Calculated properties

[RPBE + dilute-defect thermodynamics] pentatungsten trisilicide (W₅Si₃) in I4/mcm, added W atom, having taken the site of one Si, which it pushed off (remark: not checked against measurements; may not be converged with the cell's size): low-temperature effective formation energy at exact stoichiometry = 5.09 eV
[RPBE + dilute-defect thermodynamics] PdSi in Pnma, added Si atom, having taken the site of one Pd, which it pushed off (remark: not checked against measurements): low-temperature effective formation energy at exact stoichiometry = 2.22 eV